We ran r²SCAN on K2GeH3 in P3m1 and found that its magnetic moment per atom is 0.00 μB per atom.
When SrB₂O₃F₂ in P31m, #157 is calculated with rev-vdW-DF2, the magnetic moment per atom is 0.00 μB per atom.
When MgAlSiBAs4 in I-4 is calculated with r²SCAN, the magnetic moment per atom is 0.00 μB per atom.
When BiFeO3 in Pna21 is calculated with HSE06, the magnetic moment per atom is 0.00 μB per atom. Experiment gives BiFeO3 (perovskite) a saturation moment per atom of 0.01 μB (in a saturating field, 5 K, weak ferromagnetism of canted antiferromagnet, epitaxial film, SQUID magnetometry).